| formula | system | theory | remark | absolute vacuum-level difference between the two surfaces [eV] |
|---|---|---|---|---|
| substrate-free HfO2 film with a thickness of 8 cation layers, cut parallel to the (110) plane of the polar Pca21 crystal | polar axis c, with 3 HCl taken up on each face per 36 Å² cell | LDA on r²SCAN+rVV10 geometries | not checked against measurements; some molecules are loosely bound and turn easily; sensitive to the arrangement of H | 0.18 |